[ωB97M-V//ωB97X-D3(BJ)] gas-phase dissociative ionization e⁻ + Ru(acac)(CO)2 → Ru(CO)2 + acac⁺ (rearranged) + 2 e⁻, acac: acetylacetonato (remark: not checked against measurements): thermochemical threshold energy at 0 K = 12.68 eV
[ωB97M-V//ωB97X-D3(BJ)] the gas-phase dissociative electron attachment e⁻ + GeMe3(CF3) → GeMe3 + CF3⁻ (remark: not checked against measurements): thermochemical threshold energy at 0 K = 1.77 eV
[B2GP-PLYP-D3(BJ)//ωB97X-D3(BJ)] the gas-phase dissociative electron attachment e⁻ + GaMe(iBu) → Ga(iBu) + CH3⁻ (remark: not checked against measurements): thermochemical threshold energy at 0 K = 1.49 eV
[ωB97M-V//ωB97X-D3(BJ)] gas-phase dissociative ionization e⁻ + ZnMe(GeH3) → ZnMe + GeH3⁺ + 2 e⁻ (remark: not checked against measurements): thermochemical threshold energy at 0 K = 10.80 eV